Calculated properties

[PBE0-D3(BJ)] gas-phase reaction Sn(iPr)(NMe2)3 + H2O → Sn(iPr)(NMe2)2(OH) + HNMe2 (remark: not checked against measurements; the reactants first form a complex; the barrier from the reactants' complex may be much higher): activation enthalpy at 298 K (one step, from separated reactants) = -5.7 kJ/mol, activation entropy at 298 K and 1 bar (one step, from separated reactants) = -162 J/(mol K)